Calculated properties

We ran DFT (PBEsol) on Au on the Pd site in Sr-Pd-Bi compound SrPd$_{4}$Bi$_{2}$ (I4/mcm) (12.5% Au substitution) and found that its density of states within about 0.4 eV of the Fermi level is 0.479 states/eV per atom.

When P substituting for S (4-fold site) in covellite CuS (P63/mmc) (16.7% P) is calculated with HSE06 hybrid DFT, the density of states within about 0.4 eV of the Fermi level is 0.240 states/eV per atom.

We ran DFT (PBEsol) on Sc$_{4}$B$_{7}$C (Pmm2) (mid pair) and found that its density of states within about 0.4 eV of the Fermi level is 0.278 states/eV per atom and its interaction energy of the pair (negative for attraction) is 0.100 eV.

We ran DFT (PBEsol) on Zn on the Sn site in Au-In-Sn compound Au$_{3}$In$_{4}$Sn$_{2}$ (P$\bar{3}$m1) (on 1 of 8 sublattice sites) and found that its density of states within about 0.4 eV of the Fermi level is 0.338 states/eV per atom.

We ran HSE06 hybrid DFT on As on the Ni site in palladium nickel germanide PdNiGe (P4/nmm) (on 1 of 8 sublattice sites) and found that its density of states within about 0.4 eV of the Fermi level is 0.317 states/eV per atom.

When Ag3In (I4/mmm) is calculated with DFT (PBEsol) (remark: doubtful: the k-mesh, or the interpolation on it, may be too coarse), the density of states within about 0.4 eV of the Fermi level is 0.300 states/eV per atom.

When neutral Ti on the Sr site (site 2 of 2) in strontium niobium titanium oxide Sr$_{3}$NbTi$_{2}$O$_{9}$ (P$\bar{3}$m1) (30-atom supercell) is calculated with r2SCAN+D3(BJ)-ATM, the density of states within about 0.4 eV of the Fermi level is 0.239 states/eV per atom.

We ran DFT (PBEsol) on Co on the Cu site in Ni-Cu-In compound Ni$_{2}$CuIn$_{2}$ (P$\bar{3}$m1) (on 1 of 6 sublattice sites) and found that its density of states within about 0.4 eV of the Fermi level is 0.634 states/eV per atom, its spin polarisation near the Fermi level is -13.84 % and its largest spin moment on one atom is 1.770 μB.